Simulation summary

PBEsol predicts that a (110) surface slab of InAgYNa (thickness of about 8 Å, with substitution of the outermost In by Tl) has an electronic DOS in a window of about ±0.2 eV centered on the Fermi energy of 0.816 states/eV per atom. PBEsol gives a neutral In-on-Sc antisite defect (site 3 of 3) in orthorhombic InScN2 (Pmm2) (24 atoms per supercell, pure elements as reference) an E_f of 4.19 eV. PET-OMAD-S (machine-learned potential) predicts that rhombohedral ZnMgO2 (R3m) has an average volume per atom of 11.9 Å^3/atom. PBE gives orthorhombic GaIn2Sb3 (Imm2) an average volume per atom of 34.2 Å^3/atom. rev-vdW-DF2 predicts that MoSeTe (P63mc) has a me* of 0.52 m_0. PBEsol gives the (110) facet of orthorhombic nickel monosilicide (NiSi) (Pmmn) (film thickness 11.0 Å) a mean nearest-neighbour distance of 2.308 Å, a geometric slab thickness excluding atomic radii of 8.898 Å and a minimum distance between any two atoms of 2.276 Å. PBE+D4 predicts that tetragonal calcium pernitride (CaN2) (I4/mmm) (remark: doubtful: it includes the strain energy of another functional's geometry) has a formation energy of -0.63 eV/atom. PBE+D3(BJ) gives As substituting for S (site 3 of 4) in WMo3S8 (Pmm2) (1 in 16) a ΔE_sub of 2.10 eV. rVV10 gives monoclinic Mo2Te3S (Cm) a calculated bandgap of 0.56 eV. PBEsol+D3(BJ) gives antifluorite dimagnesium germanide an average volume per atom of 21.0 Å^3/atom. r2SCAN+D3(BJ) predicts that a two-dimensional structure of hexagonal bismuth tellurium chloride (BiTeCl) (P63mc) (number of layers: 2) (remark: doubtful) has an electron affinity (EA) of 5.76 eV. MEAM (force field) predicts that a tetragonal Cu3Co(110) slab (P4/mmm) (film thickness 7.0 Å) has a surface energy γ of 1.52 J/m². r2SCAN+D4 predicts that a two-dimensional structure of rhombohedral BiSbSe2Te (R3m) (number of layers: 2) (remark: doubtful) has a valence band maximum below the vacuum level of 5.44 eV. PBE gives a sheet of WMoSe4 a valence band maximum below the vacuum level of 5.16 eV. r²SCAN gives Pt substituting for Cu in tetragonal Al2CuNi (P4/mmm) (doped with 25% platinum) an electronic DOS in a window of about ±0.4 eV centered on the Fermi energy of 0.265 states/eV per atom. r2SCAN+D3(BJ)-ATM gives tetragonal GaIn2Al5As8 (I-4m2) an average volume per atom of 23.9 Å^3/atom. MACE-MPA-0 (machine-learned potential) predicts that 1T-tantalum disulphide (remark: doubtful: it includes the strain energy of another functional's geometry) has a formation energy of -1.02 eV/atom. Experimentally, TaS2 (phase not stated) has a formation enthalpy of -354 kJ/mol, or -1.223 eV/atom (298.15 K). AM05 predicts that a neutral Cu interstitial in Y2O2Se (P-3m1) (30-atom cell) has a calculated max. energy gap near EF of 1.656 eV and a calculated gap between the highest occupied and lowest unoccupied levels of 0.000 eV. PBE predicts that the (100) facet of tetragonal hafnium titanate (HfTiO4) (P-421m) (film thickness 9.5 Å) has a calculated minimum vertical band gap of 2.941 eV. PBE predicts that the neutral C vacancy (site 2 of 3) in trigonal SnSi5C6 (P31m) (supercell size: 36 atoms) (remark: doubtful: the moment doesn't fit the electron count, so bands are partly filled on this k-mesh) has a net spin magnetization integrated over the cell of 0.528 μ_B and a highest spin moment of any atom of 0.101 μ_B. MACE-MPA-0+D3(BJ) (machine-learned potential) predicts that monoclinic magnesium metasilicate (MgSiO3) (C2/m) has a formation energy of -2.84 eV/atom. When MgSiO3 (enstatite, Pbca) is measured, the formation enthalpy is -1549 kJ/mol (298 K). PBE+D3(BJ) gives a neutral W-on-Mo antisite in WMoSSe3 (P3m1) (24-atom cell) an average displacement of first-nearest-neighbor atoms away from the defect site of 0.001 Å and a maximum host-atom displacement of 0.006 Å. PBEsol gives the (11-20) surface of Sn2CGe (R3m) (5.9 Å film) an electron affinity (EA) of 4.22 eV. PBEsol predicts that the (010) surface of Ni2GeSi (Pmc21) (11.3 Å film) has an electronic DOS in a window of about ±0.2 eV centered on the Fermi energy of 0.483 states/eV per atom.